Calculated properties

inverse spinel diiron nickel tetraoxide (Imma), Cu_Ni, 1 in every 4 substituted by r²SCAN+rVV10 (remark: doubtful) → calculated widest gap near the Fermi level 0.226 eV, calculated gap between filled and empty levels 0.226 eV